DFT results

Calculations on ZrO2, tetragonal, S.G. P42/nmc, cation sites 6.25% Sr and 12.5% Ta (unstressed, disorder represented by a single Zr26Ta4Sr2O64 quasirandom cell) with r²SCAN+rVV10 (remark: the tetragonal cell is distorted, and is tetragonal only on average) yield an average effective coordination number of O of 3.0 and an average first-shell bond length of O of 2.115 angstrom. With r²SCAN+rVV10, we obtain for HfO2, tetragonal, S.G. P42/nmc, cation sites 6.25% Sr and 12.5% Nb (unstressed, disorder represented by a single Hf26Nb4Sr2O64 quasirandom cell) (remark: the tetragonal cell is distorted, and is tetragonal only on average) an average effective coordination number of O of 3.0 and an average first-shell bond length of O of 2.102 angstrom. With r²SCAN+rVV10, we obtain for cation-codoped polar orthorhombic ZrO2 containing Si (3.12% of cation sites) and Ti (3.12% of cation sites) (unstressed, disorder represented by a single Zr30SiTiO64 quasirandom cell) (remark: the polar phase is strongly distorted) an average effective coordination number of O of 3.1 and an average first-shell bond length of O of 2.095 angstrom. Calculations on antipolar orthorhombic (Pbca) Hf0.5Zr0.5O2 with Al on 12.5% of the cation sites and compensating vacancies on 3.12% of the O sites (clamped to the polar phase's (001) plane at -2% biaxial strain, in its own lowest orientation, one quasi-random Hf14Zr14Al4O62 cell) with r²SCAN+rVV10 yield an average effective coordination number of O of 3.3 and an average first-shell bond length of O of 2.097 angstrom.